At the LDA level, WTaCN (No. 25) (remark: doubtful: it includes the strain energy of another functional's geometry) shows an energy of formation of -1.00 eV per atom.

At the WC level, Oᵢ⁰ in half-Heusler NiScSb (24 atoms per supercell) shows a theoretical gap between filled and empty levels of 0.197 eV.

According to HSE06, C substituting for N in Mg4HfN4 (P-43m) (1 in 16) has a theoretical widest gap near the Fermi level of 1.681 eV, a theoretical gap between filled and empty levels of 0.691 eV, a net spin moment of the cell of 1 μB and a largest spin moment on one atom of 0.343 μB.

According to LDA, Be2BrCl3 (Cm) has a mean electron mass of 0.34 electron masses.